Calculated properties

TiV3O8 (space group Cc) by r2SCAN+U and HSE06 (remark: signs depend on the cell's orientation) → piezoelectric charge coefficient d11 1.0 pC/N, piezoelectric charge coefficient d12 1.0 pC/N, piezoelectric charge coefficient d13 -0.9 pC/N, piezoelectric charge coefficient d15 2.2 pC/N, piezoelectric charge coefficient d24 -0.4 pC/N, piezoelectric charge coefficient d26 -1.4 pC/N
Li3VO4·6H2O (space group R3) by r2SCAN meta-GGA (remark: signs depend on the cell's orientation) → piezoelectric charge coefficient d11 -0.1 pC/N, piezoelectric charge coefficient d14 -0.9 pC/N, piezoelectric charge coefficient d15 -2.3 pC/N, piezoelectric charge coefficient d22 1.2 pC/N, piezoelectric charge coefficient d31 -1.3 pC/N, piezoelectric charge coefficient d33 1.6 pC/N
Sn(PF6)F (space group P1) by r2SCAN+rVV10 and r2SCAN (remark: signs depend on the cell's orientation) → piezoelectric charge coefficient d21 -1.9 pC/N, piezoelectric charge coefficient d22 0.7 pC/N, piezoelectric charge coefficient d23 -0.3 pC/N, piezoelectric charge coefficient d24 3.2 pC/N, piezoelectric charge coefficient d25 -8.4 pC/N, piezoelectric charge coefficient d26 7.1 pC/N
Eu4OCl6 (space group P63mc) by r2SCAN+rVV10 and HSE06 (remark: signs depend on the cell's orientation) → piezoelectric charge coefficient d15 4.2 pC/N, piezoelectric charge coefficient d31 2.3 pC/N, piezoelectric charge coefficient d33 -6.0 pC/N
ZnBeTe2 (space group R3m) by r2SCAN+rVV10 and r2SCAN (remark: signs depend on the cell's orientation) → piezoelectric charge coefficient d15 2.1 pC/N, piezoelectric charge coefficient d22 1.4 pC/N, piezoelectric charge coefficient d31 0.6 pC/N, piezoelectric charge coefficient d33 -1.3 pC/N
Sc2(SeO3)3·3H2O (space group R3c) by r2SCAN meta-GGA (remark: signs depend on the cell's orientation) → piezoelectric charge coefficient d15 5.8 pC/N, piezoelectric charge coefficient d22 -5.0 pC/N, piezoelectric charge coefficient d31 -1.2 pC/N, piezoelectric charge coefficient d33 14.0 pC/N
Mg4MnTe5 (space group I-4) by r2SCAN+rVV10 and HSE06 (remark: signs depend on the cell's orientation) → piezoelectric charge coefficient d14 5.8 pC/N, piezoelectric charge coefficient d15 4.2 pC/N, piezoelectric charge coefficient d31 2.1 pC/N, piezoelectric charge coefficient d36 5.8 pC/N
La3AlTe6 (space group Cmc21) by r2SCAN+rVV10 and r2SCAN (remark: signs depend on the cell's orientation) → piezoelectric charge coefficient d15 1.4 pC/N, piezoelectric charge coefficient d24 -2.5 pC/N, piezoelectric charge coefficient d31 -0.4 pC/N, piezoelectric charge coefficient d32 -1.4 pC/N, piezoelectric charge coefficient d33 0.5 pC/N
BaGa2SiS6 (space group P1) by r2SCAN meta-GGA (remark: signs depend on the cell's orientation) → piezoelectric charge coefficient d21 2.4 pC/N, piezoelectric charge coefficient d22 -3.6 pC/N, piezoelectric charge coefficient d23 -0.7 pC/N, piezoelectric charge coefficient d24 -3.6 pC/N, piezoelectric charge coefficient d25 -7.6 pC/N, piezoelectric charge coefficient d26 -1.6 pC/N
Ge3Te2Se (space group P3m1) by r2SCAN+rVV10 and r2SCAN (remark: signs depend on the cell's orientation) → piezoelectric charge coefficient d15 156 pC/N, piezoelectric charge coefficient d22 56.0 pC/N, piezoelectric charge coefficient d31 -12.7 pC/N, piezoelectric charge coefficient d33 65.6 pC/N
Zn2NF (space group I-42d) by r2SCAN meta-GGA (remark: signs depend on the cell's orientation) → piezoelectric charge coefficient d14 2.0 pC/N, piezoelectric charge coefficient d36 3.5 pC/N
Ag2FeSiS4 (space group Pc) by r2SCAN and HSE06 (remark: signs depend on the cell's orientation) → piezoelectric charge coefficient d11 -6.7 pC/N, piezoelectric charge coefficient d12 5.0 pC/N, piezoelectric charge coefficient d13 2.9 pC/N, piezoelectric charge coefficient d15 0.3 pC/N, piezoelectric charge coefficient d24 2.3 pC/N, piezoelectric charge coefficient d26 8.4 pC/N
BaPtO3 (space group P63mc) by r2SCAN meta-GGA (remark: signs depend on the cell's orientation) → piezoelectric charge coefficient d15 31.6 pC/N, piezoelectric charge coefficient d31 5.4 pC/N, piezoelectric charge coefficient d33 4.4 pC/N
Ba3Ga3TaSi2O14 (space group P321) by r2SCAN meta-GGA (remark: signs depend on the cell's orientation) → piezoelectric charge coefficient d11 -5.4 pC/N, piezoelectric charge coefficient d14 -1.1 pC/N
LiCl (space group P63mc) by r2SCAN meta-GGA (remark: signs depend on the cell's orientation) → piezoelectric charge coefficient d15 -14.6 pC/N, piezoelectric charge coefficient d31 -8.8 pC/N, piezoelectric charge coefficient d33 18.3 pC/N
Gd3CuSnS7 (space group P63) by r2SCAN and HSE06 (remark: signs depend on the cell's orientation) → piezoelectric charge coefficient d14 1.9 pC/N, piezoelectric charge coefficient d15 5.3 pC/N, piezoelectric charge coefficient d31 9.6 pC/N, piezoelectric charge coefficient d33 -27.3 pC/N